Computed values

gallium fluoride (R-3c), Co_Ga, 1 in 8 | DFT-PBEsol | net spin moment of the cell 4 μB | largest spin moment on one atom 3.114 μB
BiSbTe3, Te_Bi^{×} in a sheet, 35-atom cell | DFT-PBE (remark: doubtful) | net spin moment of the cell 0.493 μB | largest spin moment on one atom 0.069 μB
ilmenite-type lithium metaarsenate, F_O, 1 in 24 | DFT (r2SCAN) | net spin moment of the cell 1 μB | largest spin moment on one atom 0.279 μB
Sn3GeO8 (Immm), Bi substituting for Sn (site 2 of 2), 1 in 6 | DFT-PBEsol (remark: doubtful) | net spin moment of the cell 0.089 μB | largest spin moment on one atom 0.017 μB
beta-Si3N4 (P63/m), S substituting for N (site 1 of 2), 1 in 24 | DFT-PBE | net spin moment of the cell 1 μB | largest spin moment on one atom 0.048 μB
magnesium boron nitride (P6_3/mmc), Si_B, 1 in 8 | hybrid DFT (HSE06) | net spin moment of the cell 1 μB | largest spin moment on one atom 0.120 μB
MoSSe (P-6m2), Sb substituting for Se, 1 in 8 | DFT (LDA) (remark: doubtful) | net spin moment of the cell 0.058 μB | largest spin moment on one atom 0.006 μB
sanmartinite (zinc tungstate), N_O (3-fold site), 6.25% N | r2SCAN+D3(BJ)-ATM | net spin moment of the cell 1 μB | largest spin moment on one atom 0.628 μB
Na4Cl3Br (Immm), Se_Cl (site 1 of 2), under -0.75% of biaxial strain in the (100) plane, 8.33% Se | PBE+D3(BJ) | net spin moment of the cell 1.002 μB | largest spin moment on one atom 0.478 μB
TiGeSi2O8 (Immm), P_O (next to 2 Si and 1 Ti), 1 in 24 | WC | net spin moment of the cell 1.033 μB | largest spin moment on one atom 0.633 μB
cesium silver bismuth chloride double perovskite (Fm-3m), Ti_Bi, 1 in 4 | HSEsol | net spin moment of the cell 1 μB | largest spin moment on one atom 0.900 μB
β-germanium nitride (P6_3/m), V_Ge^{×}, 28-atom cell | DFT-PBE | net spin moment of the cell 4.001 μB | largest spin moment on one atom 0.645 μB
1T-HfSe2 (P-3m1), Ta substituting for Hf, 1 in 9 | PBE+D3(BJ) (remark: doubtful) | net spin moment of the cell 0.321 μB | largest spin moment on one atom 0.086 μB
Ga5AlP4As2 (P3m1), neutral P vacancy (site 3 of 4), 36-atom cell | DFT-PBEsol (remark: doubtful) | net spin moment of the cell 0.250 μB | largest spin moment on one atom 0.028 μB
CdSnSi2O7 (C2), In substituting for Si, 1 in 6 | DFT (LDA) | net spin moment of the cell 0.999 μB | largest spin moment on one atom 0.172 μB
GeSi3O8 (P-4), Ga substituting for Si (site 1 of 2), 1 in 6 | TPSS | net spin moment of the cell 1 μB | largest spin moment on one atom 0.376 μB
GaAl3O6 (Cm), V_Al^{×} (site 1 of 3), 30-atom cell | DFT-PBE | net spin moment of the cell 2.999 μB | largest spin moment on one atom 0.629 μB
Cs4PdPtC4 (P-3m1), Ag_Pd, 1 in 4 | optB88-vdW (remark: doubtful) | net spin moment of the cell 0.499 μB | largest spin moment on one atom 0.099 μB
H2PbFe2As2O10 (C2/m), Pt substituting for Fe, 25% Pt | revPBE (remark: not the ground state) | net spin moment of the cell 14 μB | largest spin moment on one atom 3.973 μB
Mg3GaAlO6 (R3m), N substituting for O (site 4 of 6), 1 in 24 | DFT (r2SCAN) | net spin moment of the cell 1 μB | largest spin moment on one atom 0.585 μB
PZT 50/50 (P4mm), Al_Pb, 1 in 6 | r2SCAN+rVV10 | net spin moment of the cell 1 μB | largest spin moment on one atom 0.268 μB
CsHClF (Ima2), Se substituting for Cl, 1 in 8 | r2SCAN+D4 | net spin moment of the cell 1 μB | largest spin moment on one atom 0.223 μB
AlBNP (R3m), neutral Al-on-P antisite, 28-atom cell | optB88-vdW (remark: doubtful) | net spin moment of the cell 0.220 μB | largest spin moment on one atom 0.037 μB
ZrTiO4 (I41/a), neutral Zr vacancy, 24-atom cell | DFT-PBEsol | net spin moment of the cell 4 μB | largest spin moment on one atom 0.468 μB